Simulation summary

With optB88-vdW//rev-vdW-DF2, we obtain for Ir(CH2CHCH2)3* + O* → Ir(CH2CHCH2)2(CH2CCH2)* + OH* on Ir(211) predosed to 7.7 O per nm² (1.82 nm² cell) (remark: the same calculation in rev-vdW-DF2 missed its lab check on clean surfaces' barriers; the surface itself rearranges; the layer rearranges into a higher form than its reference, and a lower one may exist; it binds differently on the clean surface; the clean surface's cell may differ in width) an energy of the transition state less that on the clean surface, both relative to the gas of 2.99 eV.
Calculations on a free-standing (100) slab, 0.89 nm thick, of tantalum monocarbide [Fm-3m] (4 atomic layers, 300 K, current along [011], by projection on atomic spheres) with DFT (r2SCAN) yield a share of the ballistic conductance (layer 1 from the top, Ta/C) of 22.8 % and a share of the ballistic conductance (layer 2 from the top, Ta/C) of 27.2 %.